Computed values

formula	symmetry	system	method	result
CrPS4	-	sheet	DFT-PBE	calculated band gap 0.77 eV
VNb₂TaN₄	#160	-	DFT-PBE	volume per atom 10.3 Å³ per atom
LiNa₂ClBr₂	#156	(0001) biaxial strain, ε_∥ = -3%, ε_⊥ = 0	DFT-PBEsol	calculated band gap 4.18 eV
La2ZnTi3O10	I-4m2	-	PET-OMAD-S (machine-learned potential)	volume per atom 12.2 Å³ per atom